Computed values

| Crystal | Space group | Theory | Result |
|---|---|---|---|
| Ca<sub>2</sub>Pd<sub>4</sub>As<sub>3</sub> | I-4m2, #119 | r2SCAN meta-GGA | G 25 GPa; E 69 GPa |
| Pd<sub>7</sub>InAs<sub>2</sub> | I4/mmm, #139 | r2SCAN meta-GGA | formation energy -0.46 eV/atom |